Simulation summary

vdW-DF2 predicts that HfTiNi$_{3}$W in R3m (remark: doubtful: it includes the strain energy of another functional's geometry) has an enthalpy of mixing ΔH$_{mix}$ from the F$\bar{4}$3m end members HfTiNi$_{4}$ and HfTiW$_{4}$ of 87.26 meV/atom.
DFT-LDA predicts that HfTiNi$_{2}$W$_{2}$ in Imm2 (remark: doubtful: it includes the strain energy of another functional's geometry) has an enthalpy of mixing ΔH$_{mix}$ from the F$\bar{4}$3m end members HfTiNi$_{4}$ and HfTiW$_{4}$ of 142.5 meV/atom.